compound	case	functional	r(Si-Sn), bond formed, in the product geometry [Å]
hydrogen-passivated germanium (001) surface with 2×1 periodicity	reaction SiH2Cl2(g) + H* → SiHCl2* + H2(g) (exchange with a surface group; the two bonds swap partners) at a surface Sn atom next to Ge, cell cross-section 2.56 nm² parallel to the surface	r2SCAN+rVV10	2.57